DFT results

According to DFT (PBEsol), strontium zirconium selenide in Pnma (ε_[001] = +0.5%, uniaxial) (remark: doubtful: the gap is so narrow that the bands may be inverted) has a direction-averaged hole mass mh (harmonic mean) of 0.528 m0.